We ran r2SCAN+rVV10 on a 2D form of FeTa2S6 (space group C2/m) (2L) and found that its average distance from each atom to its closest neighbor is 2.351 Å, its distance between the outermost atomic planes is 9.597 Å and its average interlayer distance d is 6.000 Å.
When a sheet of MoVSeTe3 (space group C2/m) (4 layers) is calculated with rVV10, the average distance from each atom to its closest neighbor is 2.620 Å, the distance between the outermost atomic planes is 24.16 Å and the average interlayer distance d is 6.813 Å.
When a (010)-oriented GaNbO4 surface (space group Pnc2) (t_film = 7.0 Å) is calculated with HSE06 hybrid DFT, the average distance from each atom to its closest neighbor is 1.797 Å, the vertical distance between the film's topmost and bottommost nuclei is 7.553 Å and the shortest nearest-neighbor distance is 1.701 Å.
We ran r2SCAN meta-GGA on a (001)-oriented Ti2As surface (space group Pnma) (t_film = 12.2 Å) and found that its average distance from each atom to its closest neighbor is 2.562 Å, its vertical distance between the film's topmost and bottommost nuclei is 10.44 Å and its shortest nearest-neighbor distance is 2.524 Å.
We ran DFT (PBEsol) on a (100) film of BaCoSi2 (about 10 Å thick (on the ordered crystal's own axes), with Sr for the outermost Ba) and found that its average distance from each atom to its closest neighbor is 2.511 Å, its distance between the outermost atomic planes is 8.143 Å and its nearest-neighbor distance between a substituted site and the rest of the film is 3.213 Å.
When a (10-10)-oriented ZrTaCSn surface (space group P-3m1) (t_film = 11.4 Å) is calculated with r2SCAN meta-GGA, the average distance from each atom to its closest neighbor is 2.378 Å, the vertical distance between the film's topmost and bottommost nuclei is 10.43 Å and the shortest nearest-neighbor distance is 2.099 Å.
When a (110) film of Sc2NiGa (about 9 Å thick (on the ordered crystal's own axes), with Co for the outermost Ni) is calculated with DFT (PBEsol), the average distance from each atom to its closest neighbor is 2.623 Å, the distance between the outermost atomic planes is 6.878 Å and the nearest-neighbor distance between a substituted site and the rest of the film is 2.440 Å.
We ran r2SCAN meta-GGA on a (10-10)-oriented Sc8Te surface (space group P-62m) (t_film = 14.5 Å) and found that its average distance from each atom to its closest neighbor is 3.031 Å, its vertical distance between the film's topmost and bottommost nuclei is 12.70 Å and its shortest nearest-neighbor distance is 2.904 Å.
When the (101) surface of Tl2SeBr6 (space group I4/m) (5.9 Å film) is calculated with HSE06 hybrid DFT, the average distance from each atom to its closest neighbor is 2.739 Å, the vertical distance between the film's topmost and bottommost nuclei is 3.036 Å and the shortest nearest-neighbor distance is 2.570 Å.
When the (100) surface of AgCuS (space group Pnma) (11.9 Å film) is calculated with r2SCAN meta-GGA, the average distance from each atom to its closest neighbor is 2.325 Å, the vertical distance between the film's topmost and bottommost nuclei is 11.05 Å and the shortest nearest-neighbor distance is 2.234 Å.
When a (010)-oriented CaMg3Zn surface (space group P21/m) (t_film = 8.5 Å) is calculated with r2SCAN meta-GGA, the average distance from each atom to its closest neighbor is 2.817 Å, the vertical distance between the film's topmost and bottommost nuclei is 6.343 Å and the shortest nearest-neighbor distance is 2.721 Å.
When a 2D form of Pd5BiSe2 (space group I4/mmm) (2L) is calculated with r2SCAN+D3(BJ), the average distance from each atom to its closest neighbor is 2.570 Å, the distance between the outermost atomic planes is 15.38 Å and the average interlayer distance d is 8.692 Å.
When a thin (10-10)-oriented layer of Y3RhGa3Sn2 (thickness ≈ 12 Å, indices referred to the ordered cell, Si substituted for the outermost Sn) is calculated with DFT (PBEsol), the average distance from each atom to its closest neighbor is 2.689 Å, the distance between the outermost atomic planes is 10.56 Å and the nearest-neighbor distance between a substituted site and the rest of the film is 2.568 Å.
We ran HSE06 hybrid DFT on the (010) surface of CaYO2Cl (space group C2/m) (5.9 Å film) and found that its average distance from each atom to its closest neighbor is 2.281 Å, its vertical distance between the film's topmost and bottommost nuclei is 4.323 Å and its shortest nearest-neighbor distance is 2.119 Å.
When a (010)-oriented Hf3Ti2C5 surface (space group Immm) (t_film = 6.8 Å) is calculated with r2SCAN meta-GGA, the average distance from each atom to its closest neighbor is 2.206 Å, the vertical distance between the film's topmost and bottommost nuclei is 4.591 Å and the shortest nearest-neighbor distance is 2.105 Å.
We ran r2SCAN meta-GGA on a (100)-oriented YAu2Ga2 surface (space group I4/mmm) (t_film = 7.9 Å) and found that its average distance from each atom to its closest neighbor is 2.684 Å, its vertical distance between the film's topmost and bottommost nuclei is 6.473 Å and its shortest nearest-neighbor distance is 2.580 Å.